Calculated properties

| Crystal | System | Method | Remark | ¹⁷⁷Hf isotropic hyperfine parameter a<sub>iso</sub> [MHz] | ¹⁷⁷Hf anisotropic hyperfine parameter b (A∥ = a + 2b) [MHz] |
|---|---|---|---|---|---|
| ferroelectric orthorhombic hafnium oxide | Si–Zr complex (SiHf–ZrHf), charge +1, spin 1/2, about C1 symmetry, nucleus: Hf with 7 O at 2.10 to 2.24 Å, 3.62 Å from the atom with the most spin | r2SCAN on HSE06 geometries | the electron may be partly the host's own; the isotropic part lacks core polarization | -9.63 | 0.21 |